Simulation summary

PBE0-D3(BJ)/SMD//B3LYP-D4 with no outer waters gives the aqueous conversion of [Ru(C6H12NO4)(H2O)2]²⁺ (octahedral, doublet, ligand bound by 2 alcohol OH, 1 amine N and 1 carboxyl O, protonated at coordinated alcohol O ×2) to [Ru(C6H12NO4)(H2O)3]²⁺ (octahedral, doublet, ligand bound by 1 alcohol OH, 1 amine N and 1 carboxyl O, protonated at alcohol O and coordinated alcohol O) (balanced by liquid water; ligand, in any protonation state: bicinate) (remark: not checked against measurements) a Gibbs energy change under standard-state conditions at 25 °C of -2.0 kJ mol⁻¹.
LC-ωPBE-D3(BJ)/SMD//B3LYP-D4 with no outer waters predicts that the aqueous conversion of [As(C3H2O4)(OH)4]⁻ (trigonal bipyramidal, singlet, ligand bound by 1 carboxyl O) to [As(C3H3O4)(OH)5]⁻ (octahedral, singlet, ligand bound by 1 carboxyl O, protonated at carboxyl O) (balanced by liquid water; ligand, in any protonation state: malonate) (remark: not checked against measurements) has a Gibbs energy change under standard-state conditions at 25 °C of 19.5 kJ mol⁻¹.
LC-ωPBE-D3(BJ)/SMD//B3LYP-D4 with no outer waters gives the aqueous conversion of [TiF2(OH)3(H2O)]⁻ (distorted octahedral, singlet) to [TiF2(OH)3]⁻ (trigonal bipyramidal, singlet) (balanced by liquid water) (remark: not checked against measurements) a Gibbs energy change under standard-state conditions at 25 °C of -19.6 kJ mol⁻¹.
LC-ωPBE-D3(BJ)/SMD//B3LYP-D4 with no outer waters predicts that the aqueous conversion of [Cu(C3H6NO2)(H2O)4]⁺ (octahedral, doublet, ligand bound by 1 amine N and 1 carboxyl O) to [Cu(C3H6NO2)(H2O)3]⁺ (square pyramidal, doublet, ligand bound by 1 amine N and 1 carboxyl O) (balanced by liquid water; ligand, in any protonation state: L-alaninate) (remark: not checked against measurements) has a Gibbs energy change under standard-state conditions at 25 °C of -4.5 kJ mol⁻¹.
ωB97M-V/SMD//B3LYP-D4 with no outer waters predicts that the aqueous conversion of [MoCl(OH)3(H2O)2] (distorted octahedral, triplet) to [MoOCl(OH)(H2O)3] (octahedral, singlet) (H₂O(l) used to balance the equation) (remark: not checked against measurements) has a Gibbs energy change under standard-state conditions at 25 °C of 17.9 kJ mol⁻¹.
ωB97M-V/SMD//B3LYP-D4 with no outer waters gives the aqueous conversion of [WF6(H2O)] (capped trigonal prismatic, singlet) to [WF6] (octahedral, singlet) (balanced by liquid water) (remark: not checked against measurements) a Gibbs energy change under standard-state conditions at 25 °C of -4.6 kJ mol⁻¹.
LC-ωPBE-D3(BJ)/SMD//B3LYP-D4 with no outer waters gives the aqueous conversion of [Sn(HPO4)(OH)4(H2O)]²⁻ (octahedral, singlet, ligand bound by 1 phosphoryl O, protonated at phosphoryl O) to [Sn(HPO4)(OH)4]²⁻ (octahedral, singlet, ligand bound by 2 phosphoryl O, protonated at phosphoryl O) (balanced by liquid water; ligand, in any protonation state: phosphate) (remark: not checked against measurements) a Gibbs energy change under standard-state conditions at 25 °C of 4.2 kJ mol⁻¹.
ωB97M-V/SMD//B3LYP-D4 with no outer waters predicts that the aqueous conversion of [CdCl(OH)(H2O)3] (distorted trigonal bipyramidal, singlet) to [CdCl(OH)(H2O)2] (tetrahedral, singlet) (H₂O(l) used to balance the equation) (remark: not checked against measurements) has a Gibbs energy change under standard-state conditions at 25 °C of -2.5 kJ mol⁻¹.